Relaxed structures from a DFT study of these cases:
- a 2-atom Mg cluster on β-Si3N4(10-10) with 4.5 NH2 and 4.5 NH per nm²
- a single Mg adatom on β-Si3N4(10-10) with 4.5 NH2 and 4.5 NH per nm²
- a 3-atom Mg cluster on β-Si3N4(10-10) with 4.5 NH2 and 4.5 NH per nm²
- a 4-atom Mg cluster on β-Si3N4(10-10) with 4.5 NH2 and 4.5 NH per nm²
- a 5-atom Mg cluster on β-Si3N4(10-10) with 4.5 NH2 and 4.5 NH per nm²
- a 6-atom Mg cluster on β-Si3N4(10-10) with 4.5 NH2 and 4.5 NH per nm²

They can include metastable forms and reference structures, such as a clean host or a free molecule. Learned potentials proposed many of the starting structures, and made any amorphous part.

A slab (H30Mg3N54Si36), relaxed in PBEsol with the first 48 atoms held:
123
Lattice="11.5584 0 0 -1.5723 11.451 0 0 0 27.6" pbc="T T F"
H 10.956 0.417 2
H 8.768 2.326 2
H 6.58 4.234 2
H 4.391 6.142 2
H 2.203 8.051 2
H 0.014 9.96 2
H 4.838 0.961 3.159
H 2.649 2.87 3.159
H 0.461 4.778 3.159
H 9.831 6.686 3.159
H 7.642 8.595 3.159
H 5.454 10.504 3.159
Si 10.872 0.317 3.477
Si 8.683 2.225 3.477
Si 6.495 4.134 3.477
Si 4.306 6.042 3.477
Si 2.118 7.951 3.477
Si -0.071 9.859 3.477
N 5.232 0.477 3.956
N 9.247 0.663 3.975
N 3.044 2.386 3.956
N 7.058 2.571 3.975
N 0.855 4.294 3.956
N 4.87 4.48 3.975
N 10.225 6.203 3.956
N 2.681 6.388 3.975
N 8.037 8.111 3.956
N 0.493 8.297 3.975
N 5.848 10.02 3.956
N 9.863 10.205 3.975
N 0.355 1.511 4.179
N 9.725 3.42 4.179
N 7.536 5.328 4.179
N 5.348 7.237 4.179
N 3.159 9.145 4.179
N 0.971 11.054 4.179
Si 1.998 1.186 4.629
Si -0.19 3.095 4.629
Si 9.18 5.004 4.629
Si 6.991 6.912 4.629
Si 4.803 8.82 4.629
Si 2.614 10.729 4.629
Si 6.138 1.516 4.997
Si 3.95 3.425 4.997
Si 1.761 5.333 4.997
Si -0.427 7.242 4.997
Si 8.943 9.15 4.997
Si 6.754 11.059 4.997
N 2.875 4.419 5.946
N 0.685 6.326 5.945
N 7.258 0.603 5.96
N 5.067 2.51 5.953
N 10.059 8.238 5.957
N 7.877 10.147 5.961
N 2.132 1.279 6.365
N -0.058 3.189 6.362
N 9.309 5.102 6.36
N 7.104 6.995 6.359
N 4.922 8.901 6.363
N 2.749 10.815 6.362
Si 3.268 0.368 7.314
Si 1.081 2.297 7.316
Si 10.435 4.194 7.315
Si 8.236 6.09 7.319
Si 6.044 7.985 7.328
Si 3.87 9.899 7.328
Si 7.38 0.738 7.694
Si 5.199 2.658 7.685
Si 3.013 4.565 7.675
Si 0.822 6.46 7.67
Si 10.189 8.366 7.688
Si 8 10.271 7.694
N 4.648 4.238 8.142
N 2.458 6.145 8.132
N 0.273 8.038 8.15
N 9.028 0.406 8.178
N 6.835 2.32 8.178
N 9.65 9.953 8.197
N 4.147 1.448 8.337
N 1.987 3.345 8.34
N -0.199 5.241 8.311
N 9.149 7.159 8.299
N 6.95 9.069 8.308
N 4.753 10.99 8.325
N 0.177 1.256 8.394
N 9.538 3.158 8.387
N 7.348 5.064 8.4
N 5.161 6.97 8.428
N 2.981 8.877 8.428
N 0.799 10.775 8.384
Si 10.098 1.591 8.841
Si -0.828 11.142 8.841
Si 7.905 3.495 8.88
Si 5.716 5.384 8.906
Si 3.523 7.283 8.895
Si 1.339 9.195 8.86
H 4.563 0.959 9.134
H 2.483 2.805 9.058
H 0.118 4.817 9.183
H 9.172 6.954 9.305
H 7.069 8.796 9.29
H 4.979 10.631 9.261
N 10.001 1.402 10.602
N 7.884 3.25 10.604
N 5.649 5.05 10.597
N 3.41 6.92 10.577
N 1.094 9.036 10.58
N -0.918 11.067 10.613
H 9.089 1.858 10.87
H 6.921 3.397 10.948
H 0.62 8.187 10.893
H -0.268 10.288 10.889
H 1.077 0.471 10.997
H 10.727 1.978 11.049
H 4.71 5.284 10.95
H 2.477 6.803 10.969
H 8.446 3.965 11.086
H 6.311 5.627 11.144
H 3.998 7.48 11.217
H 1.891 9.242 11.189
Mg 8.615 10.811 11.369
Mg 8.237 7.691 12.006
Mg 5.804 9.519 12.052

A slab (H30Mg3N54Si36), relaxed in rev-vdW-DF2 with the first 48 atoms held:
123
Lattice="11.5584 0 0 -1.5723 11.451 0 0 0 27.6" pbc="T T F"
H 10.956 0.417 2
H 8.768 2.326 2
H 6.58 4.234 2
H 4.391 6.142 2
H 2.203 8.051 2
H 0.014 9.96 2
H 4.838 0.961 3.159
H 2.649 2.87 3.159
H 0.461 4.778 3.159
H 9.831 6.686 3.159
H 7.642 8.595 3.159
H 5.454 10.504 3.159
Si 10.872 0.317 3.477
Si 8.683 2.225 3.477
Si 6.495 4.134 3.477
Si 4.306 6.042 3.477
Si 2.118 7.951 3.477
Si -0.071 9.859 3.477
N 5.232 0.477 3.956
N 9.247 0.663 3.975
N 3.044 2.386 3.956
N 7.058 2.571 3.975
N 0.855 4.294 3.956
N 4.87 4.48 3.975
N 10.225 6.203 3.956
N 2.681 6.388 3.975
N 8.037 8.111 3.956
N 0.493 8.297 3.975
N 5.848 10.02 3.956
N 9.863 10.205 3.975
N 0.355 1.511 4.179
N 9.725 3.42 4.179
N 7.536 5.328 4.179
N 5.348 7.237 4.179
N 3.159 9.145 4.179
N 0.971 11.054 4.179
Si 1.998 1.186 4.629
Si -0.19 3.095 4.629
Si 9.18 5.004 4.629
Si 6.991 6.912 4.629
Si 4.803 8.82 4.629
Si 2.614 10.729 4.629
Si 6.138 1.516 4.997
Si 3.95 3.425 4.997
Si 1.761 5.333 4.997
Si -0.427 7.242 4.997
Si 8.943 9.15 4.997
Si 6.754 11.059 4.997
N 0.681 6.32 5.95
N 7.259 0.604 5.963
N 5.065 2.508 5.958
N 2.872 4.414 5.95
N 10.061 8.239 5.961
N 7.879 10.148 5.965
N 2.126 1.276 6.368
N -0.063 3.19 6.367
N 9.299 5.098 6.364
N 7.1 6.996 6.364
N 4.918 8.901 6.367
N 2.742 10.813 6.365
Si 3.268 0.373 7.323
Si 1.08 2.299 7.323
Si 10.434 4.197 7.323
Si 8.236 6.095 7.33
Si 6.046 7.992 7.336
Si 3.871 9.905 7.334
Si 7.389 0.748 7.7
Si 5.206 2.667 7.692
Si 3.023 4.575 7.679
Si 0.83 6.471 7.675
Si 10.195 8.374 7.695
Si 8.008 10.282 7.701
N 4.66 4.253 8.145
N 2.471 6.16 8.129
N 9.039 0.42 8.187
N 6.846 2.333 8.181
N 0.283 8.051 8.156
N 9.66 9.964 8.207
N 4.154 1.456 8.331
N 1.984 3.363 8.329
N -0.207 5.262 8.306
N 9.15 7.17 8.305
N 6.96 9.078 8.31
N 4.767 10.993 8.322
N 0.186 1.269 8.422
N 9.546 3.173 8.42
N 7.357 5.08 8.434
N 0.808 10.788 8.412
N 5.172 6.99 8.461
N 2.99 8.894 8.453
Si 10.105 1.602 8.867
Si 7.908 3.505 8.905
Si 5.72 5.396 8.926
Si 3.526 7.295 8.91
Si 1.345 9.205 8.883
Si -0.822 11.152 8.867
H 4.452 1.05 9.219
H 2.335 2.924 9.181
H -0.055 4.959 9.267
H 9.142 6.991 9.313
H 7.004 8.859 9.308
H 4.91 10.696 9.292
N 10.015 1.403 10.633
N 7.866 3.237 10.627
N 5.636 5.051 10.618
N 3.386 6.922 10.592
N 1.099 9.026 10.601
N -0.915 11.083 10.645
H 9.102 1.83 10.914
H 0.627 8.179 10.916
H -0.277 10.311 10.938
H 1.076 0.491 11.031
H 6.906 3.342 10.978
H 4.699 5.259 10.979
H 2.449 6.769 10.96
H 10.73 1.993 11.081
H 8.42 3.934 11.141
H 6.298 5.599 11.188
H 1.879 9.245 11.224
H 3.938 7.482 11.256
Mg 8.641 10.839 11.496
Mg 8.269 7.687 12.107
Mg 5.767 9.594 12.142

A slab (H30Mg3N54Si36), relaxed in PBEsol with the first 48 atoms held:
123
Lattice="11.5584 0 0 -1.5723 11.451 0 0 0 27.6" pbc="T T F"
H 10.956 0.417 2
H 8.768 2.326 2
H 6.58 4.234 2
H 4.391 6.142 2
H 2.203 8.051 2
H 0.014 9.96 2
H 4.838 0.961 3.159
H 2.649 2.87 3.159
H 0.461 4.778 3.159
H 9.831 6.686 3.159
H 7.642 8.595 3.159
H 5.454 10.504 3.159
Si 10.872 0.317 3.477
Si 8.683 2.225 3.477
Si 6.495 4.134 3.477
Si 4.306 6.042 3.477
Si 2.118 7.951 3.477
Si -0.071 9.859 3.477
N 5.232 0.477 3.956
N 9.247 0.663 3.975
N 3.044 2.386 3.956
N 7.058 2.571 3.975
N 0.855 4.294 3.956
N 4.87 4.48 3.975
N 10.225 6.203 3.956
N 2.681 6.388 3.975
N 8.037 8.111 3.956
N 0.493 8.297 3.975
N 5.848 10.02 3.956
N 9.863 10.205 3.975
N 0.355 1.511 4.179
N 9.725 3.42 4.179
N 7.536 5.328 4.179
N 5.348 7.237 4.179
N 3.159 9.145 4.179
N 0.971 11.054 4.179
Si 1.998 1.186 4.629
Si -0.19 3.095 4.629
Si 9.18 5.004 4.629
Si 6.991 6.912 4.629
Si 4.803 8.82 4.629
Si 2.614 10.729 4.629
Si 6.138 1.516 4.997
Si 3.95 3.425 4.997
Si 1.761 5.333 4.997
Si -0.427 7.242 4.997
Si 8.943 9.15 4.997
Si 6.754 11.059 4.997
N 0.687 6.324 5.948
N 7.259 0.607 5.957
N 5.069 2.515 5.953
N 2.879 4.425 5.951
N 10.06 8.236 5.952
N 7.877 10.149 5.957
N 2.125 1.273 6.368
N -0.059 3.187 6.363
N 9.305 5.094 6.358
N 7.105 6.997 6.358
N 4.92 8.902 6.364
N 2.748 10.818 6.364
Si 3.266 0.371 7.32
Si 1.078 2.295 7.322
Si 10.435 4.191 7.317
Si 8.24 6.092 7.316
Si 6.054 7.994 7.326
Si 3.872 9.906 7.328
Si 7.385 0.743 7.688
Si 5.199 2.661 7.686
Si 3.016 4.569 7.682
Si 0.825 6.462 7.674
Si 10.189 8.366 7.681
Si 8.002 10.274 7.69
N 4.654 4.244 8.147
N 0.275 8.042 8.136
N 9.031 0.412 8.169
N 6.839 2.325 8.169
N 2.464 6.152 8.151
N 9.655 9.956 8.174
N 4.16 1.443 8.336
N 1.993 3.345 8.33
N -0.203 5.247 8.301
N 9.149 7.163 8.292
N 6.948 9.08 8.31
N 4.763 10.99 8.333
N 0.176 1.26 8.409
N 9.543 3.159 8.401
N 7.352 5.065 8.397
N 5.166 6.974 8.421
N 2.978 8.886 8.428
N 0.8 10.779 8.398
Si -0.835 11.139 8.846
Si 10.096 1.587 8.859
Si 7.907 3.497 8.881
Si 5.724 5.392 8.9
Si 3.533 7.299 8.891
Si 1.332 9.194 8.862
H 4.589 0.946 9.121
H 2.418 2.853 9.12
H 5.111 10.552 9.19
H -0.048 4.944 9.261
H 9.148 6.974 9.304
H 7.099 8.816 9.295
N 9.965 1.382 10.617
N 7.872 3.246 10.604
N 5.673 5.087 10.6
N 3.477 7.005 10.598
N 1.059 8.974 10.566
N -0.962 11.041 10.607
H 9.056 1.856 10.867
H 0.528 8.165 10.891
H -0.344 10.248 10.894
H 1.027 0.427 11.034
H 6.91 3.379 10.951
H 4.757 5.353 10.987
H 2.556 7.048 11.033
H 10.684 1.946 11.09
H 8.437 3.952 11.097
H 6.402 5.596 11.122
H 4.143 7.54 11.159
H 1.738 9.282 11.261
Mg 8.586 10.826 11.498
Mg 8.461 7.733 11.885
Mg 10.036 9.307 13.917

A slab (H30Mg3N54Si36), relaxed in rev-vdW-DF2 with the first 48 atoms held:
123
Lattice="11.5584 0 0 -1.5723 11.451 0 0 0 27.6" pbc="T T F"
H 10.956 0.417 2
H 8.768 2.326 2
H 6.58 4.234 2
H 4.391 6.142 2
H 2.203 8.051 2
H 0.014 9.96 2
H 4.838 0.961 3.159
H 2.649 2.87 3.159
H 0.461 4.778 3.159
H 9.831 6.686 3.159
H 7.642 8.595 3.159
H 5.454 10.504 3.159
Si 10.872 0.317 3.477
Si 8.683 2.225 3.477
Si 6.495 4.134 3.477
Si 4.306 6.042 3.477
Si 2.118 7.951 3.477
Si -0.071 9.859 3.477
N 5.232 0.477 3.956
N 9.247 0.663 3.975
N 3.044 2.386 3.956
N 7.058 2.571 3.975
N 0.855 4.294 3.956
N 4.87 4.48 3.975
N 10.225 6.203 3.956
N 2.681 6.388 3.975
N 8.037 8.111 3.956
N 0.493 8.297 3.975
N 5.848 10.02 3.956
N 9.863 10.205 3.975
N 0.355 1.511 4.179
N 9.725 3.42 4.179
N 7.536 5.328 4.179
N 5.348 7.237 4.179
N 3.159 9.145 4.179
N 0.971 11.054 4.179
Si 1.998 1.186 4.629
Si -0.19 3.095 4.629
Si 9.18 5.004 4.629
Si 6.991 6.912 4.629
Si 4.803 8.82 4.629
Si 2.614 10.729 4.629
Si 6.138 1.516 4.997
Si 3.95 3.425 4.997
Si 1.761 5.333 4.997
Si -0.427 7.242 4.997
Si 8.943 9.15 4.997
Si 6.754 11.059 4.997
N 7.256 0.603 5.961
N 5.064 2.509 5.958
N 2.875 4.418 5.955
N 0.684 6.319 5.953
N 10.06 8.236 5.955
N 7.877 10.147 5.961
N 2.122 1.275 6.371
N -0.065 3.189 6.368
N 9.296 5.091 6.363
N 7.101 6.996 6.363
N 4.918 8.903 6.368
N 2.744 10.819 6.367
Si 3.265 0.375 7.328
Si 1.077 2.297 7.329
Si 10.433 4.194 7.327
Si 8.239 6.095 7.325
Si 6.053 7.999 7.335
Si 3.872 9.911 7.335
Si 7.393 0.752 7.695
Si 5.208 2.669 7.692
Si 3.025 4.578 7.687
Si 0.83 6.47 7.68
Si 10.196 8.376 7.686
Si 8.01 10.284 7.695
N 0.284 8.054 8.144
N 9.042 0.424 8.175
N 6.849 2.337 8.174
N 4.665 4.257 8.152
N 2.473 6.164 8.155
N 9.665 9.968 8.183
N 4.162 1.455 8.328
N 1.989 3.362 8.32
N -0.209 5.264 8.303
N 9.152 7.173 8.294
N 6.96 9.084 8.311
N 4.773 10.995 8.328
N 0.187 1.275 8.44
N 9.552 3.175 8.436
N 7.362 5.082 8.433
N 0.809 10.794 8.429
N 5.175 6.993 8.455
N 2.988 8.902 8.457
Si 10.102 1.597 8.882
Si 7.91 3.505 8.905
Si 5.728 5.403 8.92
Si 3.536 7.309 8.91
Si 1.338 9.204 8.882
Si -0.83 11.149 8.871
H 4.462 1.048 9.214
H 2.255 2.984 9.228
H -0.187 5.066 9.302
H 9.129 7.008 9.308
H 7.055 8.855 9.306
H 5.012 10.635 9.253
N 9.974 1.365 10.642
N 7.859 3.232 10.626
N 5.659 5.083 10.621
N 3.453 7 10.616
N 1.063 8.977 10.587
N -0.964 11.044 10.637
H 9.065 1.809 10.908
H 0.555 8.15 10.905
H -0.342 10.265 10.931
H 6.901 3.333 10.98
H 4.742 5.32 11.011
H 2.529 6.989 11.042
H 1.004 0.438 11.069
H 10.687 1.929 11.125
H 8.424 3.917 11.146
H 6.376 5.576 11.167
H 4.092 7.535 11.208
H 1.751 9.271 11.278
Mg 8.567 10.788 11.546
Mg 8.648 7.652 11.988
Mg 10.132 9.401 14.057

A slab (H30Mg4N54Si36), relaxed in r2SCAN+rVV10 with the first 48 atoms held:
124
Lattice="11.5584 0 0 -1.5723 11.451 0 0 0 27.6" pbc="T T F"
H 10.956 0.417 2
H 8.768 2.326 2
H 6.58 4.234 2
H 4.391 6.142 2
H 2.203 8.051 2
H 0.014 9.96 2
H 4.838 0.961 3.159
H 2.649 2.87 3.159
H 0.461 4.778 3.159
H 9.831 6.686 3.159
H 7.642 8.595 3.159
H 5.454 10.504 3.159
Si 10.872 0.317 3.477
Si 8.683 2.225 3.477
Si 6.495 4.134 3.477
Si 4.306 6.042 3.477
Si 2.118 7.951 3.477
Si -0.071 9.859 3.477
N 5.232 0.477 3.956
N 9.247 0.663 3.975
N 3.044 2.386 3.956
N 7.058 2.571 3.975
N 0.855 4.294 3.956
N 4.87 4.48 3.975
N 10.225 6.203 3.956
N 2.681 6.388 3.975
N 8.037 8.111 3.956
N 0.493 8.297 3.975
N 5.848 10.02 3.956
N 9.863 10.205 3.975
N 0.355 1.511 4.179
N 9.725 3.42 4.179
N 7.536 5.328 4.179
N 5.348 7.237 4.179
N 3.159 9.145 4.179
N 0.971 11.054 4.179
Si 1.998 1.186 4.629
Si -0.19 3.095 4.629
Si 9.18 5.004 4.629
Si 6.991 6.912 4.629
Si 4.803 8.82 4.629
Si 2.614 10.729 4.629
Si 6.138 1.516 4.997
Si 3.95 3.425 4.997
Si 1.761 5.333 4.997
Si -0.427 7.242 4.997
Si 8.943 9.15 4.997
Si 6.754 11.059 4.997
N 7.255 0.594 5.946
N 2.885 4.422 5.95
N 10.057 8.234 5.948
N 7.869 10.139 5.941
N 5.069 2.507 5.951
N 0.692 6.326 5.951
N 2.097 1.271 6.355
N -0.091 3.178 6.356
N 9.295 5.093 6.356
N 7.111 7.008 6.358
N 4.923 8.93 6.359
N 2.72 10.83 6.354
Si 3.243 0.382 7.313
Si 1.059 2.291 7.305
Si 10.428 4.194 7.315
Si 8.245 6.098 7.308
Si 6.059 8.022 7.303
Si 3.857 9.931 7.307
Si 7.382 0.737 7.668
Si 5.193 2.641 7.681
Si 3.007 4.552 7.68
Si 0.819 6.458 7.681
Si 10.188 8.365 7.672
Si 8.007 10.285 7.656
N 9.037 0.416 8.117
N 6.841 2.314 8.144
N 0.268 8.043 8.149
N 9.645 9.958 8.136
N 4.66 4.234 8.16
N 2.471 6.146 8.161
N 4.155 1.439 8.288
N 1.969 3.35 8.271
N -0.221 5.257 8.289
N 9.146 7.165 8.299
N 6.978 9.079 8.278
N 4.777 10.985 8.285
N 0.155 1.261 8.394
N 9.525 3.175 8.408
N 7.348 5.067 8.381
N 5.161 6.997 8.386
N 2.949 8.906 8.376
N 0.774 10.802 8.4
Si 10.072 1.598 8.817
Si 5.716 5.423 8.821
Si 3.524 7.34 8.821
Si -0.859 11.134 8.821
Si 7.88 3.49 8.856
Si 1.313 9.219 8.854
H 9.372 6.814 9.223
H 7.096 8.809 9.243
H 3.948 1.457 9.286
H 1.901 3.257 9.292
H -0.145 5.033 9.282
H 4.516 11.04 9.261
N 9.983 1.423 10.579
N 7.696 3.286 10.555
N 5.572 5.343 10.582
N 3.47 7.186 10.58
N 1.165 8.989 10.551
N -1 11.032 10.586
H 9.546 0.545 10.849
H 9.356 2.147 10.933
H 6.074 4.512 10.9
H 2.582 7.587 10.894
H 9.797 10.423 10.878
H 7.059 2.614 10.963
H 6.064 6.128 11.007
H 4.192 7.77 11.001
H 0.514 8.333 10.964
H -0.158 10.597 10.957
H 8.165 3.863 11.241
H 1.651 9.554 11.236
Mg 0.431 1.611 11.396
Mg 3.554 5.169 11.399
Mg 3.142 2.379 12.249
Mg 0.824 4.41 12.251

A slab (H30Mg4N54Si36), relaxed in r2SCAN+rVV10 with the first 48 atoms held:
124
Lattice="11.5584 0 0 -1.5723 11.451 0 0 0 27.6" pbc="T T F"
H 10.956 0.417 2
H 8.768 2.326 2
H 6.58 4.234 2
H 4.391 6.142 2
H 2.203 8.051 2
H 0.014 9.96 2
H 4.838 0.961 3.159
H 2.649 2.87 3.159
H 0.461 4.778 3.159
H 9.831 6.686 3.159
H 7.642 8.595 3.159
H 5.454 10.504 3.159
Si 10.872 0.317 3.477
Si 8.683 2.225 3.477
Si 6.495 4.134 3.477
Si 4.306 6.042 3.477
Si 2.118 7.951 3.477
Si -0.071 9.859 3.477
N 5.232 0.477 3.956
N 9.247 0.663 3.975
N 3.044 2.386 3.956
N 7.058 2.571 3.975
N 0.855 4.294 3.956
N 4.87 4.48 3.975
N 10.225 6.203 3.956
N 2.681 6.388 3.975
N 8.037 8.111 3.956
N 0.493 8.297 3.975
N 5.848 10.02 3.956
N 9.863 10.205 3.975
N 0.355 1.511 4.179
N 9.725 3.42 4.179
N 7.536 5.328 4.179
N 5.348 7.237 4.179
N 3.159 9.145 4.179
N 0.971 11.054 4.179
Si 1.998 1.186 4.629
Si -0.19 3.095 4.629
Si 9.18 5.004 4.629
Si 6.991 6.912 4.629
Si 4.803 8.82 4.629
Si 2.614 10.729 4.629
Si 6.138 1.516 4.997
Si 3.95 3.425 4.997
Si 1.761 5.333 4.997
Si -0.427 7.242 4.997
Si 8.943 9.15 4.997
Si 6.754 11.059 4.997
N 7.248 0.595 5.939
N 5.066 2.509 5.947
N 10.057 8.233 5.947
N 7.865 10.142 5.941
N 2.884 4.421 5.95
N 0.691 6.328 5.951
N 2.104 1.267 6.354
N -0.079 3.174 6.356
N 9.308 5.09 6.357
N 7.118 7.001 6.36
N 4.929 8.914 6.358
N 2.736 10.826 6.356
Si 3.238 0.366 7.31
Si 1.049 2.262 7.314
Si 10.431 4.174 7.315
Si 8.253 6.091 7.306
Si 6.066 8.016 7.306
Si 3.864 9.917 7.306
Si 7.386 0.735 7.658
Si 5.192 2.639 7.672
Si 3.002 4.542 7.677
Si 0.813 6.462 7.679
Si 10.189 8.382 7.673
Si 8.005 10.291 7.664
N 9.021 0.42 8.121
N 6.836 2.313 8.126
N 9.638 9.963 8.128
N 4.655 4.226 8.17
N 2.461 6.131 8.156
N 0.268 8.045 8.154
N 4.152 1.439 8.274
N 1.959 3.343 8.276
N -0.231 5.258 8.297
N 9.143 7.17 8.304
N 6.971 9.076 8.303
N 4.785 10.976 8.279
N 0.162 1.245 8.405
N 9.538 3.152 8.403
N 7.358 5.05 8.373
N 5.165 6.979 8.381
N 2.97 8.883 8.379
N 0.778 10.79 8.387
Si 7.897 3.468 8.832
Si 5.728 5.41 8.816
Si 3.527 7.311 8.816
Si 10.086 1.563 8.864
Si 1.333 9.218 8.855
Si -0.855 11.113 8.874
H 7.328 8.638 9.141
H -0.026 4.928 9.234
H 9.46 6.755 9.171
H 4.941 10.677 9.23
H 4.027 1.376 9.279
H 1.971 3.178 9.28
N 9.987 1.23 10.547
N 7.657 3.282 10.539
N 5.623 5.331 10.582
N 3.438 7.106 10.572
N 1.304 8.955 10.567
N -0.921 10.784 10.561
H 7.179 2.453 10.86
H 6.237 4.558 10.877
H 2.53 7.51 10.856
H 0.363 9.065 10.935
H 9.715 10.976 10.939
H 9.072 1.152 10.963
H 6.045 6.169 10.979
H 4.138 7.691 11.027
H 1.883 9.616 11.08
H -0.257 11.315 11.12
H 10.609 1.733 11.173
H 8.407 3.524 11.173
Mg 3.636 5.109 11.413
Mg 3.147 2.108 12.224
Mg 0.857 3.954 12.271
Mg 2.917 4.111 14.353

A slab (H30Mg4N54Si36), relaxed in r2SCAN+rVV10 with the first 48 atoms held:
124
Lattice="11.5584 0 0 -1.5723 11.451 0 0 0 27.6" pbc="T T F"
H 10.956 0.417 2
H 8.768 2.326 2
H 6.58 4.234 2
H 4.391 6.142 2
H 2.203 8.051 2
H 0.014 9.96 2
H 4.838 0.961 3.159
H 2.649 2.87 3.159
H 0.461 4.778 3.159
H 9.831 6.686 3.159
H 7.642 8.595 3.159
H 5.454 10.504 3.159
Si 10.872 0.317 3.477
Si 8.683 2.225 3.477
Si 6.495 4.134 3.477
Si 4.306 6.042 3.477
Si 2.118 7.951 3.477
Si -0.071 9.859 3.477
N 5.232 0.477 3.956
N 9.247 0.663 3.975
N 3.044 2.386 3.956
N 7.058 2.571 3.975
N 0.855 4.294 3.956
N 4.87 4.48 3.975
N 10.225 6.203 3.956
N 2.681 6.388 3.975
N 8.037 8.111 3.956
N 0.493 8.297 3.975
N 5.848 10.02 3.956
N 9.863 10.205 3.975
N 0.355 1.511 4.179
N 9.725 3.42 4.179
N 7.536 5.328 4.179
N 5.348 7.237 4.179
N 3.159 9.145 4.179
N 0.971 11.054 4.179
Si 1.998 1.186 4.629
Si -0.19 3.095 4.629
Si 9.18 5.004 4.629
Si 6.991 6.912 4.629
Si 4.803 8.82 4.629
Si 2.614 10.729 4.629
Si 6.138 1.516 4.997
Si 3.95 3.425 4.997
Si 1.761 5.333 4.997
Si -0.427 7.242 4.997
Si 8.943 9.15 4.997
Si 6.754 11.059 4.997
N 7.254 0.6 5.946
N 5.06 2.504 5.935
N 2.872 4.412 5.942
N 10.064 8.237 5.949
N 0.694 6.325 5.952
N 7.873 10.146 5.952
N 2.122 1.285 6.36
N -0.078 3.192 6.356
N 9.283 5.088 6.353
N 7.101 6.994 6.354
N 4.925 8.909 6.358
N 2.736 10.822 6.361
Si 3.252 0.381 7.309
Si 1.054 2.287 7.306
Si 10.416 4.188 7.312
Si 8.225 6.081 7.312
Si 6.051 7.992 7.312
Si 3.868 9.91 7.306
Si 7.385 0.741 7.671
Si 5.194 2.645 7.654
Si 3.013 4.555 7.664
Si 0.825 6.452 7.681
Si 10.182 8.357 7.675
Si 7.995 10.279 7.68
N 6.826 2.317 8.126
N 4.651 4.221 8.105
N 9.02 0.412 8.16
N 2.473 6.131 8.154
N 0.274 8.037 8.16
N 9.641 9.947 8.16
N 4.171 1.43 8.307
N 1.981 3.343 8.273
N -0.222 5.253 8.279
N 9.136 7.159 8.275
N 6.946 9.077 8.296
N 4.766 10.983 8.31
N 0.156 1.256 8.378
N 9.517 3.167 8.39
N 7.331 5.064 8.399
N 5.16 6.968 8.393
N 2.966 8.882 8.376
N 0.778 10.796 8.386
Si 1.332 9.224 8.82
Si -0.858 11.135 8.821
Si 10.079 1.595 8.857
Si 7.878 3.482 8.858
Si 5.687 5.383 8.85
Si 3.522 7.312 8.856
H 4.587 0.943 9.09
H 5.129 10.533 9.14
H 7.154 8.745 9.233
H 2.002 3.155 9.264
H -0.376 5.216 9.281
H 9.128 7.013 9.282
N 7.767 3.147 10.544
N 5.38 5.155 10.527
N 10.061 1.354 10.574
N 3.306 7.258 10.576
N 1.175 9.1 10.578
N -0.953 10.945 10.577
H 5.064 4.245 10.824
H 9.125 1.488 10.945
H 6.839 2.977 10.9
H 3.562 6.348 10.947
H 1.727 8.272 10.86
H 9.709 11.376 10.861
H 1.339 0.057 11.028
H 1.638 9.889 11.026
H 10.647 2.025 11.064
H 3.905 7.923 11.059
H 8.239 3.792 11.174
H 5.999 5.564 11.22
Mg -0.827 8.939 11.397
Mg 10.157 5.968 12.223
Mg 7.898 7.851 12.204
Mg 9.908 7.989 14.329
